compound & system & method & remark & result \\
\hline
amorphous ternary oxide containing indium and zinc in a mole ratio of 1 to 2 & Zn atom (with a share of the trapped electrons; neighbours O at 1.98, 2.02 and 2.06 Å; nearest metal In at 2.71 Å; 1.79 Å from the defect) at an O vacancy with one H 3.9 Å away (charge -1; as H on metal; the missing O was bonded to 1 In and 3 Zn; the metals nearest to the vacant site are In at 1.7 Å, Zn at 1.8 Å, In at 2.4 Å, In at 2.5 Å and Zn at 3.2 Å) & r2SCAN ΔSCF & not checked against measurements; a learned potential made the glass; it may ionize in a larger cell; metals trap two of the electrons, and in HSE06 such forms are almost never as stable as charge +1; includes a lasting rearrangement of the glass; without the cell's charged background, about 0.2 eV higher per unit of positive charge & ΔE_B(Zn 2p) with respect to the pristine-film Zn average 0.16 eV \\
amorphous ternary oxide containing gallium and zinc in a mole ratio of 2 to 1 & metal with a share of the trapped electrons at an O vacancy (charge 0) & LAK ΔSCF on r2SCAN geometries & not checked against measurements; a learned potential made the glass; some sites include a lasting rearrangement of the glass & Zn 2p core-level shift (CLS) averaged over 9 Zn sites and referenced to the mean Zn binding energy in the defect-free film 0.31 eV; ΔE_B(Zn 2p) relative to the Zn average in the defect-free film (minimum of 9 Zn sites) -0.04 eV; E_b(Zn 2p, highest of 9 Zn sites) − E_b(Zn 2p, defect-free film mean) 0.80 eV; Zn 2p ΔBE spread (1σ over the 9 selected sites that are Zn) 0.29 eV \\